Computed values

We ran transition-state theory on rev-vdW-DF2//r²SCAN+rVV10 on the reaction HfCp(NMe2)3 → C11H22HfN3* + H* (by C-H scission; HfCp(NMe2)3 = (cyclopentadienyl)tris(dimethylamido)hafnium) at a full inhibitor layer of N,N-dimethylaniline (bound by PhNMe2 → C8H10N* + ½ H2; 1.9 per nm²) on clean Ru(0001) surface (supercell area 1.57 nm², p_gas = 10 Pa) (remark: not checked against measurements; with estimated vibrations) and found that its Arrhenius activation energy of the surface reaction starting from the adsorbed state at 250 °C is 1.21 eV, its log10 k_fwd (k_fwd in s⁻¹, adsorbed reactant) at 250 °C is -3.3 and its log10 of the reactive sticking probability at 250 °C is -17.0.
When the reaction [C2H5O]* + MoO2Cl2 → Cl* + [C2H5O]MoO2Cl at a full inhibitor layer of ethanol (bound by EtOH → C2H5O* + ½ H2; 4.7 per nm²) on clean Cu(111) surface (supercell area 1.48 nm², p_gas = 10 Pa) is calculated with transition-state theory on r²SCAN+rVV10 (remark: not checked against measurements; a higher saddle may lie on the way; with estimated vibrations), the Arrhenius activation energy of the surface reaction starting from the adsorbed state at 400 °C is 0.77 eV, the log10 A (s⁻¹), reaction from the adsorbed state, 400 °C is 13.2, the log10 k_fwd (k_fwd in s⁻¹, adsorbed reactant) at 400 °C is 7.4, the log10(k_rev/s⁻¹) at 400 °C is 11.5 and the log10 of the reactive sticking probability at 400 °C is 0.0.
We ran transition-state theory on rev-vdW-DF2//r²SCAN+rVV10 on the reaction Mo(CO)6 → Mo(CO)5* + CO at a full inhibitor layer of trimethoxy(propyl)silane (bound by Si(nPr)(OMe)3 + H* → SiC5H13O2* + CH4O; 2.8 per nm²), less one molecule per cell, on amorphous SiO2 film surface with an areal OH density of 4.1/nm² (supercell area 1.45 nm², p_gas = 10 Pa) (remark: not checked against measurements; one patch of a glass that a learned potential made; the slab has a lower form; with estimated vibrations) and found that its Arrhenius activation energy of the surface reaction starting from the adsorbed state at 250 °C is 1.23 eV, its log10 k_fwd (k_fwd in s⁻¹, adsorbed reactant) at 250 °C is -0.2, its log10(k_rev/s⁻¹) at 250 °C is 7.7 and its log10 of the reactive sticking probability at 250 °C is -12.2.
We ran transition-state theory on optB88-vdW//r²SCAN+rVV10 on the reaction [C4H9S]* + Ru(PhEt)(Et-chd) → [C4H9S]Ru(PhEt)* + Et-chd (Ru(PhEt)(Et-chd) = (1-ethyl-1,4-cyclohexadiene)(ethylbenzene)ruthenium) at a full inhibitor layer of butanethiol (bound by BuSH → C4H9S* + ½ H2; 5.6 per nm²), less one molecule per cell, on clean TiN(100) surface (supercell area 1.78 nm², p_gas = 10 Pa) (remark: not checked against measurements; from a constrained structure, not a true saddle; its electronic state is in doubt; the reference layer relaxed to a lower form; with estimated vibrations) and found that its Arrhenius activation energy of the surface reaction starting from the adsorbed state at 250 °C is 4.40 eV, its log10 k_fwd (k_fwd in s⁻¹, adsorbed reactant) at 250 °C is -28.5 and its log10 of the reactive sticking probability at 250 °C is -40.1.
When the reaction Hf(NMe2)4 → C8H23HfN4* + H* (by C-H scission; Hf(NMe2)4 = tetrakis(dimethylamido)hafnium) at a full inhibitor layer of aniline (bound by aniline → C6H6N* + ½ H2; 2.0 per nm²), less one molecule per cell, on bare W(110) (1.48 nm² cell, gas at 10 Pa) is calculated with transition-state theory on rev-vdW-DF2//r²SCAN+rVV10 (remark: not checked against measurements; an unconfirmed saddle; with estimated vibrations), the Arrhenius activation energy of the surface reaction starting from the adsorbed state at 250 °C is 0.38 eV, the log10 k_fwd (k_fwd in s⁻¹, adsorbed reactant) at 250 °C is 9.5, the log10(k_rev/s⁻¹) at 250 °C is -2.0 and the log10 of the reactive sticking probability at 250 °C is 0.0.
When the reaction O-H* + Ru(tmm)(CO)3 → O-Ru(CO)3(tmm·H)* (Ru(tmm)(CO)3 = tricarbonyl(trimethylenemethane)ruthenium) at a full inhibitor layer of bis(dimethylamino)dimethylsilane (bound by SiMe2(NMe2)2 + H* → SiC4H12N* + C2H7N; 2.0 per nm²), less one molecule per cell, on β-Si3N4(0001) surface with OH and NH densities of 6.0 and 6.0 nm⁻², respectively (supercell area 1.50 nm², p_gas = 10 Pa) is calculated with transition-state theory on rev-vdW-DF2//r²SCAN+rVV10 (remark: not checked against measurements; the slab has a lower form; with estimated vibrations), the Arrhenius activation energy of the surface reaction starting from the adsorbed state at 250 °C is 1.33 eV, the log10 k_fwd (k_fwd in s⁻¹, adsorbed reactant) at 250 °C is -0.4, the log10(k_rev/s⁻¹) at 250 °C is 3.6 and the log10 of the site-normalized forward reaction rate in s⁻¹ at 250 °C, treating the reaction as irreversible is -8.7.
We ran transition-state theory on HSE06-D3(BJ)//r²SCAN+rVV10 on the reaction Ru(chd)(CO)3 → Ru(chd)(CO)2* + CO (Ru(chd)(CO)3 = tricarbonyl(1,3-cyclohexadiene)ruthenium) on amorphous HfO2 film surface with an areal OH density of 6.7/nm² (supercell area 1.19 nm², p_gas = 10 Pa) (remark: r2SCAN+rVV10 missed its lab check on sticking probabilities; one patch of a glass that a learned potential made) and found that its Arrhenius activation energy of the surface reaction starting from the adsorbed state at 250 °C is 1.62 eV, its log10 k_fwd (k_fwd in s⁻¹, adsorbed reactant) at 250 °C is -2.8, its log10(k_rev/s⁻¹) at 250 °C is 10.0 and its log10 of the reactive sticking probability at 250 °C is -9.7.
We ran transition-state theory on r²SCAN+rVV10 on the reaction OH* + aniline → NHPh* + H2O on hydroxylated monoclinic ZrO2(-111), with 4.5 bridging OH per nm² (1.33 nm² cell, gas at 10 Pa) (remark: this method missed its lab check on sticking probabilities; includes a rearrangement of the surface) and found that its Arrhenius activation energy of the surface reaction starting from the adsorbed state at 250 °C is 0.32 eV, its log10 A (s⁻¹), reaction from the adsorbed state, 250 °C is 12.4 and its log10 k_fwd (k_fwd in s⁻¹, adsorbed reactant) at 250 °C is 9.4.
We ran transition-state theory on ωB97M-V//r²SCAN+rVV10 on the reaction O-H* + Hf(MeCp)2Me(OMe) → O-Hf(MeCp)2(OMe)* + CH4 (Hf(MeCp)2Me(OMe) = methoxo(methyl)bis(methylcyclopentadienyl)hafnium) on amorphous Al2O3 film surface with an areal OH density of 7.2/nm² (supercell area 2.22 nm², p_gas = 10 Pa) (remark: r2SCAN+rVV10 missed its lab check on sticking probabilities; includes a rearrangement of the surface; one patch of a glass that a learned potential made; the slab has a lower form) and found that its Arrhenius activation energy of the surface reaction starting from the adsorbed state at 250 °C is 0.70 eV and its log10 k_fwd (k_fwd in s⁻¹, adsorbed reactant) at 250 °C is 6.5.